Simulation summary

tetragonal Al2SrC2 in I4/mmm, #139 by DFT-r2SCAN => E_form -0.19 eV atom⁻¹
monoclinic BiTeSe in C2/m, #12 by r²SCAN+rVV10 => E_form -0.27 eV atom⁻¹
orthorhombic Ni2CuTe2 in Pmm2, #25 by r²SCAN+rVV10 => E_form -0.08 eV atom⁻¹
MgIn3As3Te in C2/m by r²SCAN+rVV10 => E_form -0.45 eV atom⁻¹
trigonal Sn2Ta9C6 in P-31m, #162 by DFT-r2SCAN => E_form -0.42 eV atom⁻¹
Pt4In in Cmmm by DFT-r2SCAN => E_form -0.35 eV atom⁻¹
orthorhombic BeW4B4 in Amm2, #38 by DFT-r2SCAN => E_form -0.36 eV atom⁻¹
orthorhombic HfCe2O5 in Pnma, #62 by DFT-r2SCAN => E_form -3.73 eV atom⁻¹
tetragonal Ag2Sc5Sb in I4/mcm, #140 by r²SCAN+rVV10 => E_form -0.43 eV atom⁻¹
monoclinic Sc12Rb2Ge3S12 in C2/m, #12 by DFT-r2SCAN => E_form -1.88 eV atom⁻¹
double perovskite OsBa2NaO6 by DFT-r2SCAN => E_form -2.22 eV atom⁻¹
orthorhombic Al2TiSi in Pmma, #51 by DFT-r2SCAN => E_form -0.30 eV atom⁻¹